Simulation summary

crystal & case & method & remark & result \\
\hline
amorphous InGaZnO4 of low density (5.24 g/cm³) & Ga atom (bonded to 4 O; 3.78 Å from the defect) at an O vacancy with one H 3.7 Å away (charge -1; as H on metal; the missing O was bonded to 1 In and 2 Zn; the metals nearest to the vacant site are In at 1.7 Å, Zn at 1.8 Å, Zn at 1.9 Å, Zn at 2.5 Å and Zn at 3.2 Å) & HSE06 on r2SCAN geometries & such values missed their lab check; a learned potential made the glass; metals trap two of the electrons, and in HSE06 such forms are almost never as stable as charge +1 & quadrupole coupling C_Q of ⁷¹Ga 14.6 MHz \\
CHOH on CO-precovered Rh(211) (9.4 CO/nm²) & 1.07 nm² surface supercell & optB88-vdW//rev-vdW-DF2 & the same calculation in rev-vdW-DF2 missed its lab check on clean surfaces & formation energy (against CH4(g), H2O(g) and H2(g)) 1.28 eV \\
amorphous In2O3 & reaction In-O + NH3 → In-NH2 + H-O of one molecule with one In-O bond, at one 2.1 Å bond picked for a low transition state, with the attacked In bonded to 5 O, and the leaving O to 4 In at angles of 109°, 122° and 123° to the bond & rev-vdW-DF2 on r2SCAN+rVV10 geometries & barely checked against measurements; a learned potential made the glass; other bonds change too; probably about 0.2 eV too low, to judge by coupled cluster on molecules; the search is unsure in glasses with a metal; includes the molecule's move from another atom, where it may react more easily; leaves out any barrier to the bond's final parting & activation barrier (from the molecule's lowest state beside the bond) 0.19 eV \\
wurtzite aluminum nitride & pair made of a N monovacancy and a Hf-on-Al substitution, spin state with total moment 1 μB for defect charge +3 and 0 μB for defect charge +2 & DFT-HSE06 & the pair isn't bound at some charges & mass-weighted displacement ΔQ between the charge states (+3/+2) 3.07 amu^½ Å; largest displacement of an atom between the charge states (+3/+2) 0.48 Å \\